* Al5Se8(001) (space group F-43m, #216), 5.2 Å film: PET-OMat-S (machine-learned potential) surface formation energy 0.04 J m-2
* MnAu4Ag(110) (space group P4/mmm, #123), 9.5 Å film: DFT-HSE06 (remark: not the ground state; doubtful: it includes the strain energy of another functional's geometry) surface formation energy 0.82 J m-2
* LaCoBC(001) (space group P4/nmm, #129), 7.7 Å film: HISS (remark: doubtful: it includes the strain energy of another functional's geometry) surface formation energy 0.24 J m-2
* FrPbSb(010) (space group C2/m, #12), 9.2 Å film: SG4 (remark: doubtful: it includes the strain energy of another functional's geometry) surface formation energy 0.29 J m-2
* La3GaSi(010) (space group P21/m, #11), 4.9 Å film: DFT-PBEsol surface formation energy 0.93 J m-2
* SrTlO2Br(001) (space group P21/m, #11), 16.4 Å film: WC (remark: doubtful: it includes the strain energy of another functional's geometry) surface formation energy 0.55 J m-2
* Ga2Al3O8(110) (space group C2/m, #12), 14.5 Å film: MACE-MPA-0 (machine-learned potential) surface formation energy 1.35 J m-2
* HoAu2Si2(100) (space group I4/mmm, #139), 4.2 Å film: MACE-MPA-0 (machine-learned potential) surface formation energy 0.92 J m-2
* Sr2GaSbP (space group P21/m), (010) surface, 4.4 Å film: r²SCAN+SOC (remark: doubtful: it includes the strain energy of another functional's geometry) surface formation energy 0.65 J m-2
* NiBiSe(001) (space group P213, #198), 6.1 Å film: DFT-PBEsol surface formation energy 0.57 J m-2
* Ru2Ni2Cu3(11-20) (space group R3m, #160), 5.1 Å film: DFT-PBEsol surface formation energy 2.53 J m-2
* Ti2VSn(110) (space group P4/mmm, #123), 4.7 Å film: HSE03 (remark: doubtful: it includes the strain energy of another functional's geometry) surface formation energy 1.17 J m-2
* Pb3SnS2Se2 (space group P4/mmm), (110) surface, 14.9 Å film: DFT (LDA) (remark: doubtful: it includes the strain energy of another functional's geometry) surface formation energy 0.40 J m-2
* Al2WO6(11-20) (space group P-31m, #162), 4.8 Å film: DFT-HSE06 surface formation energy 1.13 J m-2
* Sr2TiO3F2(100) (space group P4/nmm, #129), 5.6 Å film: DFT-r2SCAN surface formation energy 0.86 J m-2
* ScZrTi2P2(100) (space group I4mm, #107), 3.7 Å film: MACE-MPA-0 (machine-learned potential) surface formation energy 1.70 J m-2
* B2NP(110) (space group Pmc21, #26), 10.0 Å film: DFT-r2SCAN surface formation energy 0.44 J m-2
* ScAsTe(010) (space group Pnma, #62), 3.9 Å film: DFT-r2SCAN surface formation energy 0.64 J m-2
* Pb2Cd2SnSe5(010) (space group R-3m, #166), 8.4 Å film: mBEEF (remark: doubtful: it includes the strain energy of another functional's geometry) surface formation energy 0.12 J m-2
* Pt3Sn(10-10) (space group P63/mmc, #194), 9.8 Å film: DFT-PBEsol surface formation energy 1.32 J m-2
* Ag3In(100) (space group Pmmn, #59), 4.7 Å film: PET-OMat-S (machine-learned potential) surface formation energy 0.60 J m-2
* Mg2Hf2Pt3(10-11) (space group R-3m, #166), 3.9 Å film: r²SCAN+D3(BJ)-ATM surface formation energy 1.94 J m-2
* Pd2Se3(010) (space group Pbcn, #60), 9.8 Å film: DFT-PBEsol surface formation energy 0.69 J m-2
* CuAlGe(110) (space group F-43m, #216), 4.1 Å film: DFT-HSE06 (remark: doubtful: it includes the strain energy of another functional's geometry) surface formation energy 0.92 J m-2